{"compound": "In2PbGeTe2", "space_group": "Cm", "method": "HISS", "remark": "doubtful: it includes the strain energy of another functional's geometry", "mixing enthalpy with respect to R-3m InGeTe and R-3m InPbTe [meV/atom]": -5.309}